According to DFT-PBEsol, the (10-10) surface of 2H-SiC (P63mc) (10.7 Å film, hydrogen-capped) has a calculated smallest direct gap of 2.907 eV. Experimentally, bulk SiC (cubic, F-43m) has a smallest direct gap of 6.0 eV (300 K).
At the DFT-PBEsol level, tetragonal HfTiZr2O8 (I-42m) shows a lattice constant a of 5.014 Å and a lattice constant c of 10.34 Å.
At the r2SCAN+rVV10 level, a neutral titanium vacancy (V_{Ti}) in cubic Ba2ZrTiO6 (Fm-3m) (40-atom cell, from the pure elements) shows a defect formation energy of 16.71 eV.
According to DFT-PBEsol, the monoclinic copper germanium sulfide(0 1 0) surface (11.1 Å film) has an ionization potential of 5.07 eV.
At the DFT-PBEsol level, a neutral rubidium vacancy (V_{Rb}) in tetragonal Rb2KTaO8 (I-42m) (24-atom cell) shows a net spin moment of the cell of 1 μB and a largest spin moment on one atom of 0.083 μB.
At the PBE+D3 level, a nanosheet of orthorhombic Sb2S3 (antimony trisulfide) (Pnma) (2 layers) shows a hole mass (harmonic mean over directions) of 0.918 m_e.
According to r2SCAN0, neutral antisite sulfur on the aluminum sublattice (S_{Al}) in rhombohedral Al2S3 (aluminum sulfide) (R-3c) (30-atom cell) has a calculated gap between filled and empty levels of 2.014 eV, a net spin moment of the cell of 1 μB and a largest spin moment on one atom of 0.326 μB.
According to DFT-PBEsol, orthorhombic Hf3ZrN4 (Pmmm) has an energy of formation of -1.98 eV per atom.
At the DFT-PBEsol level, neutral antisite selenium on the indium sublattice (Se_{In}) (next to 1 In and 3 S) in orthorhombic In2SeS (Pmn2_1) (32-atom cell, from the pure elements) shows a defect formation energy of 2.26 eV.
At the DFT-PBE level, orthorhombic CuSbS2 (copper antimony disulfide) (Pnma) shows a calculated band gap of 0.64 eV. When CuSbS2 (Pnma) is measured, the band gap is 1.5 eV.
At the DFT-r2SCAN level, HfCl4 (P2/c) shows a calculated band gap of 4.11 eV.
According to PBE+D3(BJ), monoclinic MoSSe (C2/m) has a volume of 18.5 Å³ per atom.